First-principles data

compound; symmetry; method; E_f [eV atom⁻¹]; experiment
Cs3PaO4; P4/mmm, #123; DFT-r2SCAN; -2.53; -
NdSmMg2Ag4; P4/mmm, #123; DFT-PBE; -0.30; -
YSnGe; Cmcm; DFT-r2SCAN; -0.68; -
LiB3O5; Cm; r²SCANh; -2.51; Li2B6O10 (Pna21): formation enthalpy = -1113.7 kcal/mol, or -2.683 eV/atom (polycrystal, 298 K, solution calorimetry)
CrAl2; I4/mmm, #139; DFT-r2SCAN; -0.13; -
Cs2PbBrF5; I4mm, #107; r²SCAN+rVV10; -2.43; -
BaPoO3; R3c; DFT-HSE06; -1.79; -
RbEuO2; R-3m, #166; DFT-PBE; -2.27; -